Computed values

According to r²SCAN-L, Ba2CaScSb2 (space group P-4m2) has a density of states within about 0.2 eV of the Fermi level of 1.412 states/eV per atom.

At the MS-B86bl level, SrAg5In (space group I-4m2) shows a density of states within about 0.2 eV of the Fermi level of 0.366 states/eV per atom.

At the LDA level, WPdNi4 (space group F-43m) shows a formation energy of -0.1 eV per atom.

At the r²SCAN+D4 level, Sb2STe2 (space group C2/m) shows a calculated band gap of 0.3 eV.